Computed values

[HSE06] tetragonal Ga₂O₆Sr₃ (space group I4/mmm), (101) facet, 3.8 Å thick film: E_surf = 0.8 J/m^2
[mBEEF] BiInS, sheet: electron affinity χ = 3.6 eV
[PET-OMat-S (machine-learned potential)] NaSr4B3N6 (space group Im-3m), neutral Na interstitial, 28-atom cell, from the pure elements: ΔEf = 3.0 eV
[HSE06] monoclinic Ag₂Bi₂Cs₃Rb (space group Pm), K on the Cs site (K_Cs) (site 1 of 3), dopant: K, 8.33%: unit cell dimension a = 7.152 Å, cell parameter along the b axis = 6.908 Å, c = 7.361 Å, ⟨d⟩ from the doped site to its 15 NNs = 4.207 Å, ΔV/V (per-atom volumes) = -1.134 %
[PBEsol] monoclinic Al₈Cu₄Zr (space group C2/m), Zn on the Al site (Zn_Al) (12-fold site), substituted fraction x = 1/16: substitution energy = -0.3 eV
[HSE06] orthorhombic AlGa₅P₅Sb (space group Pmm2): calculated width of the largest electronic gap close to EF = 1.593 eV, calculated HOMO-LUMO gap = 1.593 eV
[r²SCAN] CdHg3S2Te2 (space group R3m), (11-20) surface, 4.4 Å film: E_surf = 0.1 J/m^2
[PBEsol+D3] TlSe-type GaInSe₂ (remark: doubtful: it includes the strain energy of another functional's geometry): formation enthalpy = -0.5 eV per atom
[r²SCAN] rhombohedral AlCo₂Fe₂ (space group R3̄m), (0001) facet, 8.3 Å thick film: N(E) within ~0.2 eV of EF = 0.609 states/eV per atom, spin polarization around the Fermi energy = -41.62 %, largest local spin magnetic moment μ_spin = 3.008 Bohr magnetons
[r²SCAN-L] trigonal BaGa₂Pd₂Sr (space group P3̄m1), neutral native Ba interstitial (Baᵢ), periodic cell with 24 atoms: N(E) within ~0.4 eV of EF = 0.645 states/eV per atom
[r²SCAN+rVV10] monoclinic AlNaP₂Se₆ (space group C2), sheet, 2 ML: calculated Eg (direct) = 2.614 eV
[r²SCAN] MnTa₂W, (100) film, thickness ≈ 9 Å, indexed as {110} in the underlying cubic cell, Fe substituted for the outermost Mn: work function Φ = 4.7 eV